Computed values

Calculations on Be1 Si1 Sr2 (space group R3m, #160) with r2SCAN yield an E_form of -0.27 eV/atom.

Calculations on Mg7 O40 Rh1 Sn15 Tl1 (space group P1, #1) with HSE06 yield an E_form of -1.80 eV/atom.

With r2SCAN+rVV10, we obtain for Ag1 Na1 Ni2 O8 V2 (space group P21/m, #11) an E_form of -1.92 eV/atom.

Calculations on Mg6 N16 Ti9 (space group P2, #3) with HSE06 yield an E_form of -1.41 eV/atom.

Calculations on Mg6 N12 Sc1 Zr5 (space group P2/m, #10) with r2SCAN yield an E_form of -1.54 eV/atom.

With r2SCAN, we obtain for Mo2 Nb1 W3 (space group Imma, #74) an E_form of -0.06 eV/atom.

With r2SCAN, we obtain for Li1 N3 Sn2 (space group Cmc21, #36) an E_form of -0.13 eV/atom.

Calculations on S16 Ti15 (space group Cm, #8) with r2SCAN yield an E_form of -1.62 eV/atom.

With r2SCAN, we obtain for Ge6 N7 (space group P6/m, #175) an E_form of 0.03 eV/atom.

Calculations on In2 N2 Nb1 Ti2 (space group R3m, #160) with r2SCAN yield an E_form of -1.05 eV/atom.

Calculations on Mo7Si16PO47N (space group P1) with r2SCAN+U yield an E_form of -2.62 eV/atom.

As measured, Al2Te3 (phase not stated) has a formation enthalpy of -78 kcal/mol (298 K, combustion microbomb calorimetry). With r2SCAN+rVV10, we obtain for Al2Te3 (space group P-3m1) an E_form of -0.49 eV/atom.

With r2SCAN+U+rVV10, we obtain for Ni1 O6 V2 (space group C2/c, #15) an E_form of -1.98 eV/atom.

With r2SCAN, we obtain for Al32 Co15 Zr12 (space group R3m, #160) an E_form of -0.54 eV/atom.

With r2SCAN+rVV10, we obtain for B4 W1 Y1 (space group Cmmm, #65) an E_form of -0.64 eV/atom.

With r2SCAN+rVV10, we obtain for Cd2 Hg2 S3 Te1 (space group Cmm2, #35) an E_form of -0.42 eV/atom.

Calculations on CsAgHfSe2S (space group Pnma) with r2SCAN+rVV10 yield an E_form of -1.28 eV/atom.

Calculations on Ce2 Si3 (space group Imm2, #44) with r2SCAN yield an E_form of -0.66 eV/atom.

Calculations on Ba3 O9 W2 (space group R-3c, #167) with r2SCAN yield an E_form of -2.92 eV/atom.

With r2SCAN, we obtain for Be2 Co5 Fe1 Ta2 (space group P4/mbm, #127) an E_form of -0.22 eV/atom.

With r2SCAN, we obtain for Ni1 Pt2 Ta1 (space group Pmmn, #59) an E_form of -0.70 eV/atom.

Calculations on AlAsS (space group Pbam) with r2SCAN+rVV10 yield an E_form of -0.77 eV/atom.

Calculations on Ba3 S7 Zr2 (space group C2/m, #12) with r2SCAN+rVV10 yield an E_form of -2.21 eV/atom.

Calculations on Cu3 Mg4 Si2 (space group P312, #149) with r2SCAN yield an E_form of -0.08 eV/atom.

With r2SCAN, we obtain for Ba1 Cu3 Si1 (space group Pmma, #51) an E_form of -0.14 eV/atom.

Calculations on C3 N1 Ti3 V1 (space group Pm-3m, #221) with r2SCAN yield an E_form of -1.13 eV/atom.

With r2SCAN+rVV10, we obtain for Er2 Ho3 Se6 (space group C2/m, #12) an E_form of -2.15 eV/atom.

Calculations on ScZr5N4 (space group C2/m) with r2SCAN yield an E_form of -1.60 eV/atom.

Calculations on 2H-VS2 with r2SCAN+rVV10 yield an E_form of -1.05 eV/atom.

Calculations on Cr1 Si15 Ta48 (space group P1, #1) with r2SCAN yield an E_form of -0.43 eV/atom.

Calculations on C1 Hf1 O32 Sc7 V7 (space group Cm, #8) with r2SCAN yield an E_form of -3.04 eV/atom.

Calculations on As3 Ni2 Rh1 Y3 (space group Cmcm, #63) with r2SCAN yield an E_form of -1.19 eV/atom.